First-principles data

Compound, Space group, System, Theory, net spin magnetization summed over all Hf sites [electrons], net spin magnetization summed over all O sites [electrons], net spin magnetization summed over all Sc sites [electrons]
monoclinic HfO2, #14, "vacancy–Sc defect pair (V_{O}–Sc_{Hf}), 0 charge state, spin-1/2, at the O site with 3 Hf neighbors at an average distance of 2.08 Å, near-C1 symmetry", r²SCAN on HSE06 geometries, 0.52, 0.32, 0.16